Calculated properties

the dissociation of adsorbed RuH(PF3)2 into adsorbed RuH(PF3) and adsorbed PF3 on the Ru/Si-terminated (110) surface of CsCl-type RuSi was studied in rev-vdW-DF2, where its TS Ru···P distance (bond cleavage) equals 2.47 angstrom, its magnitude of the TS imaginary frequency with the slab atoms held fixed equals 99 cm⁻¹, its net charge on the adsorbate at the saddle point (Bader partitioning) equals -0.83 e and its ΔZPE‡ (forward) equals -0.03 eV. the surface reaction RuH(PF2)2_ads → RuH(PF2)_ads + PF2_ads over Ru(0001) was studied in rev-vdW-DF2 (remark: an earlier saddle may be higher), where its TS Ru···P distance (bond cleavage) equals 3.57 angstrom, its magnitude of the TS imaginary frequency with the slab atoms held fixed equals 30 cm⁻¹, its net charge on the adsorbate at the saddle point (Bader partitioning) equals -0.30 e and its ΔZPE‡ (forward) equals 0.02 eV. Within rev-vdW-DF2, the bond scission of adsorbed RuH2(PF3)3 that gives RuH2(PF3)2* and PF3* on the Al-terminated (100) surface of RuAl is found to have a TS Ru···P distance (bond cleavage) of 2.60 angstrom, a magnitude of the TS imaginary frequency with the slab atoms held fixed of 167 cm⁻¹, a net charge on the adsorbate at the saddle point (Bader partitioning) of -1.59 e and a ΔZPE‡ (forward) of -0.01 eV.